Calculated properties

- amorphous InGaZnO4 of low density (5.53 g/cm³), O atom (bonded to 2 In and 1 Ga; to 3 In and 1 Ga without the defect; 3.55 Å from the defect) at interstitial H (charge -1; as a hydroxyl; nearest metals Zn at 2.5 Å, Ga at 2.6 Å, In at 2.7 Å, Zn at 2.8 Å and Ga at 3.0 Å): r²SCAN (remark: such values missed their lab check; a learned potential made the glass; the structure isn't a minimum in HSE06; metals trap two of the electrons, and in HSE06 such forms are almost never as stable as charge +1; includes a lasting rearrangement of the glass) quadrupole coupling C_Q of ¹⁷O -3.11 MHz, field-gradient asymmetry η 0.89